First-principles data

Ag4CaBi2 in R-3m by PET-OMat-S (machine-learned potential) → lowest zone-center optical phonon frequency (negative if imaginary) 40.70 cm^-1